Simulation summary

At the HSE06 on r2SCAN geometries level, InGaZnO4 (R3m) with Pb on 25% of the Zn sites (3.1×10²¹ cm⁻³) (crystal with Ga and Zn in separate layers, periodic array of neutral dopants, at the undoped r2SCAN lattice, site symmetry m, no spin-orbit coupling) (remark: not checked against measurements) shows a computed host E<sub>g</sub> without dopants of 2.996 eV.
According to HSE06 on r2SCAN geometries, Si:Mg (Fd-3m, 3.12 at.% substitutional, N_Mg = 1.5×10²¹ cm⁻³) (periodically doped with neutral impurities, r2SCAN cell parameters from before doping, excluding SOC) (remark: not checked against measurements) has a computed host E<sub>g</sub> without dopants of 1.142 eV.
At the TASK on r2SCAN geometries level, In-doped wurtzite CdSe (P6₃mc) with In on 2.78% of the Cd sites (4.9×10²⁰ cm⁻³) (neutral dopants in a periodic supercell, lattice constants fixed at the undoped r2SCAN+rVV10 values, without SOC) (remark: not checked against measurements) shows a computed host E<sub>g</sub> without dopants of 2.083 eV.
According to LAK on r2SCAN geometries, GaN:Cl (P63mc, [Cl] = 1.2×10²¹ cm⁻³, 2.78% of N sites) (periodically doped with neutral impurities, r2SCAN cell parameters from before doping, excluding SOC) (remark: not checked against measurements) has a computed host E<sub>g</sub> without dopants of 2.704 eV.